amorphous multicomponent oxide with In, Ga and Zn cations in a mole ratio of 3:1:2, O atom (bonded to 4 Zn; 2.60 Å from the defect) at an O vacancy with one H 4.0 Å away (charge -1; as H on metal; the missing O was bonded to 2 In and 2 Zn; the metals nearest to the vacant site are In at 1.3 Å, In at 1.7 Å, In at 2.8 Å, Zn at 3.8 Å and Ga at 3.8 Å) by r2SCAN (remark: such values missed their lab check; a learned potential made the glass; metals trap two of the electrons, and in HSE06 such forms are almost never as stable as charge +1) → ¹⁷O quadrupolar coupling constant C_Q 1.08 MHz, electric field gradient asymmetry parameter 0.54